Calculated properties

formula	space group	case	theory	remark	result
borophosphosilicate glass with three B and two P to 14 Si (modelled as Si28B6P4O75)	-	one CO2 molecule, at one cell's bottleneck, in a ring of 6 Si, 2 B and 8 O atoms, centred 2.46 Å from the nearest atom of the undisturbed glass, closest contact O to O 2.51 Å	rev-vdW-DF2 on r²SCAN+rVV10 geometries	not checked against measurements; the glass is a bond-switching model	permeation barrier (highest point on the lowest-barrier path through the glass, relative to the free gas) 1.02 eV; activation energy for diffusion, from the most stable site to the top of the easiest path through the glass 1.40 eV
α-quartz SiO2	P3221	Br on O's site, net spin 0 μB at charge +1 and 1 μB at charge 0	r²SCAN + one-dimensional multiphonon theory with HSE06 coupling	one vibration describes it poorly; such values missed their lab check badly, and real capture can be far faster	direct NMP hole capture cross section, 300 K, charge state 0 3e-20 cm²
substitutional vanadium at the W site with an adjacent H adatom in free-standing monolayer 2H-WS2	-	-	r²SCAN+rVV10	the same atoms are lower as another defect; not checked against measurements	formation energy when neutral (from bcc V, H2 gas and bcc W) 0.18 eV
F-Si(100) surface (2×1, 1 F on each dimer atom)	-	etch step (*Si)2(*SiF)SiF + H2O(g) + H2O(g) → (*Si)2(*SiF)Si(OH) + HF(g) + H2O(g) (H2O replacing F, with a second H2O as the proton's relay), 1.18 nm² cell	RPBE//r²SCAN+rVV10	r2SCAN+rVV10 missed its lab check on barriers; the saddle covers only part of the step	activation energy from the adsorbed state 0.44 eV; E(TS) − E(separated reactants) 0.32 eV; reverse activation energy relative to the adsorbed products 0.20 eV; ΔE_overall (maximum of later-state minus earlier-state energy, incl. desorption) 0.46 eV
clean α-Al2O3(0001) surface with an adsorbed Pt_2 cluster	-	lowest form found, unreacted with the surface	HSE06+D3(BJ)//r²SCAN+rVV10	the same calculation in r2SCAN+rVV10 missed its lab check; the flat form isn't level	energy per atom to break the cluster up completely into isolated adatoms on the surface 0.75 eV; reaction energy for cluster(N) → cluster(N−1) + isolated adatom, all adsorbed 1.51 eV; Eb/n relative to isolated gas-phase atoms (positive = bound) 2.99 eV
C-type yttrium(III) oxide	-	interstitial nitrogen atom	r2SCAN	the spin is unsure; a lower state may be missing	number of unpaired electrons in the +3 charge state 0.0; number of unpaired electrons in the +2 charge state 1; number of unpaired electrons in the 0 charge state 1; number of unpaired electrons in the -1 charge state 0.0; N site-projected magnetic moment inside the PAW augmentation sphere, defect charge +2 0.46 μ_B; N site-projected magnetic moment inside the PAW augmentation sphere, defect charge 0 0.41 μ_B
polar Pca2_1 Hf0.5Zr0.5O2(001) slab between the Ti faces of two TiN(111) electrodes shorted together	-	8 cation planes thick, ordered alloy, rock-salt TiN strained to fit the film, abrupt single-domain model, polarization counted from cubic fluorite, with 1/6 O removed for each outermost cation at its top interface, at the bottom electrode	PBEsol on r²SCAN+rVV10 geometries	the same calculation in r2SCAN+rVV10 missed its lab check; a band edge is near the Fermi level in r2SCAN+rVV10, so carriers may spill into the film; includes any change in the interface's bonding	ΔφBn on switching P from pointing toward the electrode to pointing away from it 0.26 eV
amorphous oxide with a metal composition of In:Ga:Zn = 2:1:2	-	In atom (neighbours O at 2.10, 2.12, 2.20, 2.21, 2.24 and 2.35 Å; nearest metal In at 3.14 Å; 2.74 Å from the defect) at interstitial H (charge +1; as a hydroxyl; nearest metals In at 2.5 Å, Ga at 2.7 Å, In at 2.7 Å, In at 2.9 Å and Ga at 2.9 Å)	LAK ΔSCF on r²SCAN geometries	not checked against measurements; a learned potential made the glass; without the cell's charged background, about 0.2 eV higher per unit of positive charge	In 3d core-level shift (CLS) from the mean In binding energy in the pristine film 0.25 eV
isolated neutral Nb–Ba atom pair	-	lowest electronic state found, spin-unrestricted	scalar-relativistic CCSD(T)	unlike r2SCAN's	Nα − Nβ at R = 2.2 Å 1
nickel monoaluminide	Pm-3m	isolated 3 nm thick (100) slab, 21 atomic layers, both faces Al-terminated, 300 K, current along [011]	PBEsol on rescaled r²SCAN geometries	not checked against measurements	ballistic-limit G/W 39.1 G₀/nm; ballistic conductance normalised to cross-sectional area 1.01 ×10¹⁵ S/m²; ratio of ballistic conductance per cross-sectional area to that of the bulk 0.976; CRTA conductivity divided by the bulk value at identical τ 0.966
coincidence interface of W(110) with Al-terminated α-Al2O3(0001)	-	matched at 11:4 surface cells, rotated by 7.1°, Al2O3 strained by 3% and -3.4%	r2SCAN	not checked against measurements; an idealized interface; the partner is strained, as a thick film wouldn't be	W_sep for cleavage within the W, interfacial W layer left on the interface 6.90 J/m2
InGaZnO4 quenched into the amorphous state at 270 K ps⁻¹	-	Ga atom (bonded to 4 O; 2.84 Å from the defect) at an O vacancy holding two H (charge 0; as two H on metals; the missing O was bonded to 2 In and 1 Ga; nearest metals Ga at 1.8 Å, In at 2.3 Å, Zn at 2.8 Å, In at 2.9 Å and Zn at 3.5 Å)	HSE06 on r²SCAN geometries	such values missed their lab check; a learned potential made the glass; includes a lasting rearrangement of the glass	gallium-71 quadrupolar coupling C_Q 17.7 MHz
diffusion of subsurface O toward the Ru(0001) surface	-	1.7 O atoms/nm², from its most stable site 2.15 to 4.3 Å deep to that up to 2.15 Å deep	rev-vdW-DF2 + harmonic transition-state theory	-	log₁₀(k/s⁻¹) at 200 °C -7.8; log₁₀(k/s⁻¹) at 300 °C -4.1; log₁₀(k/s⁻¹) at 400 °C -1.5
Cl solute atom in the [001]-tilt Σ5 (210) symmetric grain boundary of bcc Mo	-	one solute atom per 0.89 nm²	RPBE	only its sign in r2SCAN was checked against measurements	ΔW_sep per solute atom (Rice-Wang), solute at the most stable site of either fracture surface, negative for embrittlement -4.10 eV
an adlayer of Me-amd on Al/Sc-terminated Al3Sc(111)	-	2.03 nm² cell, Me-amd: N,N'-dimethylacetamidinate	rev-vdW-DF2	a forced packing, past saturation	surface work function at 4.4 adsorbates/nm² 2.32 eV; Δq_Bader per adsorbate (mean, negative for electron gain) at 4.4 nm⁻² -0.93 e
Si/Ce co-doped tetragonal HfO2 (P42/nmc) with 6.25% Si and 6.25% Ce on the cation sites	-	stress-free, one quasi-random Hf28Si2Ce2O64 cell	r2SCAN	not checked against measurements; the tetragonal cell is distorted, and is tetragonal only on average	shortest pseudocubic lattice parameter 5.060 Å; length of the middle pseudocubic axis 5.070 Å; pseudocubic long-axis length 5.285 Å
amorphous HfO2	-	reaction Hf-O + HCl → Hf-Cl + H-O of one molecule with one Hf-O bond, at one 2.21 Å bond picked for a low transition state, with the attacked Hf bonded to 7 O, and the leaving O to 3 Hf at angles of 93° and 122° to the bond	PBE0-D3(BJ) on r²SCAN+rVV10 geometries	a learned potential made the glass	theoretical Eg (Γ point, unreacted cell without the molecule) 6.33 eV
cobalt interstitial in amorphous Al2O3	-	charge +1, Fermi level at mid-gap, mean over cells' lowest sites	r²SCAN+rVV10 on r²SCAN geometries	not checked against measurements; a learned potential made the glass	E_sol (ref. bulk Co) 1.45 eV; E_sol (ref. free Co atom) -3.45 eV
V_O near the orthorhombic Hf0.5Zr0.5O2(100)/amorphous SiO2 interface	-	0.6 Å into the amorphous SiO2 from interface 1, at a site bonded to 1 Hf + 1 Si	r2SCAN	one site in one model; includes a wider rearrangement of the stack; not converged with the cell's size; the same calculation in HSE06 missed its lab check	(+2/0) charge transition level above the VBM of orthorhombic Hf0.5Zr0.5O2 3.35 eV
4H-SiC	P63mc	interstitial Co, 4H polytype, charge 0, spin 1/2, about Cs symmetry, nucleus: Si with 4 C at 1.81 to 1.89 Å, 3.79 Å from the atom with the most spin	HSE06	this charge is never the stable one; the isotropic part lacks core polarization	smallest-magnitude principal value of the ²⁹Si hyperfine tensor -22.2 MHz; ²⁹Si A-tensor principal component of second-largest magnitude -22.3 MHz; largest-magnitude principal value of the ²⁹Si hyperfine tensor -28.9 MHz
bare (110)-oriented tantalum surface	-	ordered monolayer of the phosphonic acid C6H7O3P (R-PO(OH)2 → RPO3H* + ½ H2, R = phenyl), 4.35 molecules per nm², 2 per cell	rev-vdW-DF2	this kind of calculation missed its lab check; such tilts were far too large	mean θ_tilt (tail axis to surface normal) 16.5 degrees
parallel bilayer of ZrSe2 sliding from AbC AbC to AbC BcA stacking	-	sites lettered from the bottom, anions in capitals	optB86b-vdW	not checked against measurements; sensitive to the choice of valence shells	interlayer binding energy (in AbC AbC stacking) 23.31 meV/Å²; sliding barrier (out of AbC AbC stacking) 40.23 meV per unit cell; sliding barrier per area (out of AbC AbC stacking) 3.280 meV/Å²; sliding barrier (out of AbC BcA stacking) 1.97 meV per unit cell; peak interlayer shear stress (out of AbC AbC stacking) 564 MPa
reaction Al(CH3CH(CH2)CH3)(Cp)* → Al(Cp)* + CH3CH(CH2)CH3* on Al-terminated θ-CuAl2(001)	-	-	harmonic transition-state theory on r²SCAN+rVV10//rev-vdW-DF2	the same calculation in rev-vdW-DF2 missed its lab check on barriers; a bond is so stretched that an adsorbate may be little more than its pieces; the path may not begin at the reactant's pose	log10 of the forward rate constant in s⁻¹ at 200 °C 8.1; log10 of the forward rate constant in s⁻¹ at 300 °C 9.2; log10 of the forward rate constant in s⁻¹ at 400 °C 9.9
gaseous BH2(SiH3)⁺	-	doublet, cation of: (silyl)borane	ωB97X-D3(BJ)	-	distance from the boron centre to a ligand hydrogen atom 1.180 Å; B–Si interatomic distance 2.053 Å; θ(H–B–H) 136 degrees; smallest H–B–Si bond angle 102 degrees; largest H–B–Si bond angle 118 degrees
amorphous In-Zn oxide (In:Zn = 1:1)	-	Zn atom (bonded to 4 O; 3.08 Å from the defect) at an O vacancy holding one H (charge -1; as H on metal; the missing O was bonded to 2 In and 1 Zn; nearest metals In at 1.9 Å, Zn at 2.1 Å, In at 2.2 Å, In at 3.2 Å and Zn at 3.6 Å)	r2SCAN	not checked against measurements; a learned potential made the glass; the structure isn't a minimum in HSE06; it may ionize in a larger cell; metals trap two of the electrons, and in HSE06 such forms are almost never as stable as charge +1; without the cell's charged background, about 0.2 eV higher per unit of positive charge; with the core hole its sign may differ	initial-state Zn 1s core-level binding energy shift relative to the Zn average in the defect-free film -0.02 eV; initial-state ΔBE(Zn 1s) vs. the same atom without the defect 0.06 eV
gallium mononitride	-	interstitial hydrogen atom neighboring manganese on the gallium site, charge 0, C3v symmetry	HSE06 at r²SCAN's lattice	-	H–N bond length at the defect 1.011 Å
ZnO (space group P63mc) doped with 2.6×10²¹ cm⁻³ B (6.25% of the Zn sublattice)	-	periodic array of neutral dopants, at the undoped r2SCAN lattice, no spin-orbit coupling	r2SCAN	the same calculation in HSE06 missed its lab check; the mass is rough, as the band is strongly mixed	optical (conductivity) effective mass of electrons 0.695 m_e; unscreened plasma energy ħω_p 2.29 eV
In on Ge's site in free-standing monolayer GeSe (puckered)	-	-	HSE06	not checked against measurements	formation energy when neutral (from solid In and diamond-structure Ge) 0.00 eV
an isolated pair of neutral Li and Mo atoms	-	lowest electronic state found, relative to the separate atoms	scalar-relativistic r²SCAN	not checked against measurements	pair potential V(r) at r = 0.8 Å 67.19 eV; pair potential V(r) at r = 0.9 Å 43.08 eV; pair potential V(r) at r = 1 Å 27.85 eV; pair potential V(r) at r = 1.1 Å 18.29 eV; pair potential V(r) at r = 1.2 Å 12.23 eV; pair potential V(r) at r = 1.3 Å 8.546 eV
germanium	Fd-3m	substitutional Zr solute on the Ge site at a coherent (111) twin boundary, charge 0	r²SCAN (VASP)	-	zirconium Bader net charge at the nearest site to the fault plane 1.5 e; minimum Zr–Ge separation for the site nearest the fault plane 2.609 Å; off-center displacement of Zr at the site closest to the fault plane 0.04 Å; Bader charge on Zr in the bulk-like region far from the fault 1.4 e; smallest zirconium–germanium separation well away from the fault 2.574 Å; Zr off-site displacement (far from the fault plane) 0.94 Å
ZnCl⁺ formation from gas-phase ZnFCl (e⁻ + ZnFCl → ZnCl⁺ + F + 2e⁻)	-	-	ωB97M-V//ωB97X-D3(BJ)	not checked against measurements	thermodynamic threshold (T = 0 K) 14.03 eV
bare W(110)	-	reaction HfCp(OMe)3 → Hf(C5H5)(OMe)2* + OMe* (HfCp(OMe)3 = (cyclopentadienyl)trimethoxohafnium) at a full inhibitor layer of acetic acid (bound by AcOH → C2H3O2* + ½ H2; 7.4 per nm²), 1.48 nm² cell, gas at 10 Pa	transition-state theory on r²SCAN+rVV10	not checked against measurements; from a constrained structure, not a true saddle; with estimated vibrations	log10(ν / s⁻¹) of the reaction out of the adsorbed state at 250 °C 8.2; log10 k_fwd (k_fwd in s⁻¹, adsorbed reactant) at 250 °C -60.2